compound; method; remark; result
Si0.96875Sn0.03125/Ge heterostructure on a (001) Ge substrate; HSE06 with spin–orbit coupling; -; "conduction band lineup (Ge measured from Si0.96875Sn0.03125) 0.697 eV; valence band lineup (Si0.96875Sn0.03125 measured from Ge) -0.481 eV; theoretical E_g(Si0.96875Sn0.03125) 0.500 eV; theoretical E_g(Ge) 0.716 eV"
VSn2 on ZnO(0001); r2SCAN with HSE06 band edges; this method failed its lab check; "electron barrier height -0.86 eV; hole barrier height 3.36 eV"